Computed values

ordered GaSe₀.₅S₀.₅ (#160), substitutional Te impurity at the S site (Te_S), 1 in 7; HSE06@PBE; calculated maximum gap around the Fermi energy: 1.795 eV; calculated gap between the highest occupied and lowest unoccupied levels: 1.795 eV